Computed values

According to HSE, Ni8N (Fm-3m) has a highest spin moment of any atom of 0.731 μB.
According to PET-OMat-S (machine-learned potential), Be2CdZnSe4 (I-42m) has a Voigt–Reuss–Hill shear modulus of 30.80 GPa, a modulus of elasticity (Hill average) of 78.95 GPa, an elastic modulus C11 of 86.91 GPa, an elastic modulus C12 of 44.68 GPa, an elastic modulus C13 of 46.21 GPa and an elastic modulus C33 of 94.95 GPa.
At the r2SCAN+rVV10 level, TaNiF6 (Fm-3m) shows a V/N of 15.9 Å^3/atom.
According to HSE, Lu3ScSb4 (Pm-3m) (+3% uniaxial strain along [111], other dimensions held) has a computed Eg of 0.00 eV.
At the GGA-PBEsol level, PdZr2Si2 (Immm) (uniaxial strain ∥ [010]: +3%, transverse dimensions constant) shows an average DOS within approximately ±0.2 eV of the Fermi level of 0.643 states/eV per atom, an E_strained − E_unstrained of 12.18 meV atom⁻¹ and a uniaxial stress (+ tensile, − compressive) of 7.566 GPa.
According to r²SCAN, MgRh4CoGa2 (P4/mmm) (+2.4% shear strain between [001] and [110]) has an average DOS within approximately ±0.2 eV of the Fermi level of 0.269 states/eV per atom, a spin polarization near EF of -20.91 %, a highest spin moment of any atom of 2.294 μB and a shearing stress (τ) of 2.657 GPa.
According to HSE, Ag3ZnCu2Sc6 (I4mm) has a V/N of 19.1 Å^3/atom.
At the GGA-PBEsol level, Cr2P (Fm-3m) shows a B0 of 165 GPa.
According to rVV10, Sn2H7N3O2 (P-1) (remark: without LO-TO splitting) has a top zone-centre optical mode of 3329 cm^-1.
According to SevenNet-0 (machine-learned potential), Hf5C4N (R-3m) has a ΔHf of -1.19 eV atom⁻¹.
According to HSE, Os7W6 (R-3m) has a computed Eg of 0.00 eV.
According to r²SCAN, Mg3Cd3S2Se4 (P3m1) (uniaxial strain ∥ [11-20]: -3%) has a V/N of 26.1 Å^3/atom.
At the GGA-PBEsol level, PbLi2MgS4 (I-42m) shows a directional harmonic mean hole mass ⟨1/mh*⟩⁻¹ of 0.613 mₑ, a Voigt–Reuss–Hill shear modulus of 14.49 GPa, a modulus of elasticity (Hill average) of 38.65 GPa, an elastic modulus C11 of 52.44 GPa and an elastic modulus C12 of 38.90 GPa.
According to LAK, ZrIr2Au (P4/mmm) has a ΔHf of -0.56 eV atom⁻¹.
According to r²SCAN, pyrochlore Mo2Y2O7 (uniaxial strain ∥ [001]: +1.6%) has an average DOS within approximately ±0.4 eV of the Fermi level of 0.222 states/eV per atom, a spin polarization near EF of 99.97 %, a highest spin moment of any atom of 1.765 μB, an E_strained − E_unstrained of 2.338 meV atom⁻¹ and a uniaxial stress (+ tensile, − compressive) of 4.019 GPa.
At the r²SCAN level, BiCu2Ca2Sb (P-4m2) shows a B0 of 57 GPa.